Crystal	Case	Theory	Elevation of W relative to its starting height at an elapsed time of 15.94 fs [Å]	Elevation of W relative to its starting height at an elapsed time of 33.28 fs [Å]	Elevation of W relative to its starting height at an elapsed time of 49.12 fs [Å]	Elevation of W relative to its starting height at an elapsed time of 70.85 fs [Å]	Elevation of W relative to its starting height at an elapsed time of 96.8 fs [Å]	Elevation of W relative to its starting height at an elapsed time of 123.11 fs [Å]
clean W(110)	recoil ejection of W from the surface, single trajectory, 11.18 eV recoil of the topmost W atom along the outward surface normal, 10 W–W bonds to the substrate, cell area 0.85 nm², T = 0 K	r2SCAN molecular dynamics	0.54	1.07	1.52	2.05	2.58	3.02